Simulation summary

PET-OMat-S (machine-learned potential) gives GeSi7 (P-43m, no. 215) (-0.75% (001) biaxial strain) a lowest optical phonon at the zone centre (negative if imaginary) of 122.7 cm⁻¹.
PBEsol gives C3Si (P-4m2, no. 115) a volume of 8 Å³ per atom.
revPBE gives ZnF2 (Fm-3m, no. 225) a theoretical smallest direct gap of 4.063 eV. As measured, ZnF2 (P42/mnm) has a band gap of 7.0 eV.
PBE+D3(BJ) predicts that VPtS2Se2 (C2/m, no. 12) has a volume of 19 Å³ per atom.
PET-MAD-S 1.6 (machine-learned potential) gives Ta5TiC6 (Cmmm, no. 65) (remark: without LO-TO splitting) a top optical phonon of 630 cm⁻¹.
PW91 gives an atomically thin sheet of AlCl3 (remark: without LO-TO splitting) a top optical phonon of 479 cm⁻¹.
PBEsol predicts that WTiO4 (I-4m2) has a volume of 11 Å³ per atom.
PW91 gives wurtzite ZnO (P63mc) (+2% uniaxial strain along [1-100], other dimensions held) a lowest optical phonon at the zone centre (negative if imaginary) of 90.94 cm⁻¹.